Compound, Symmetry, System, Functional, Remark, Result
cubic Pt4Si3Ge5, "P-43m, No. 215", -, HSE06, -, volume 17.2 Å³/atom
monoclinic Ga3La4Si5, "Cm, No. 8", on the lattice of Sc4Ga3Si5, PET-OMat-S (machine-learned potential), without LO-TO splitting, top optical phonon 467 cm-1
SrTiIrIn, F-43m, -, PET-OMat-S (machine-learned potential), -, energy of formation 0.01 eV/atom
monoclinic Al2InScN4, "C2/m, No. 12", -, PET-OMat-S+D3(BJ) (machine-learned potential), -, bulk modulus 222 GPa
Zr2BiSb, R3m, -0.75% uniaxial strain along [0001], r2SCAN, -, volume 25.8 Å³/atom
orthorhombic In2MgBaGe, "Imm2, No. 44", -, optB86b-vdW, -, density of states within about 0.2 eV of the Fermi level 0.452 states/eV per atom
TaNb4Mo, Cmmm, "+2% uniaxial strain along [100], other dimensions held", HSE06, -, "density of states within about 0.2 eV of the Fermi level 0.952 states/eV per atom; energy relative to the unstrained cell 6.582 meV/atom; uniaxial stress, positive in tension 5.872 GPa"
kotulskite (PdTe), "P6_3/mmc, No. 194", "+1% biaxial strain in the (0001) plane, other dimensions held", N12, -, "density of states within about 0.2 eV of the Fermi level 0.516 states/eV per atom; mean Fermi velocity 5.824 10⁵ m/s; energy relative to the unstrained cell 2.884 meV/atom; mean in-plane stress, positive in tension 2.335 GPa"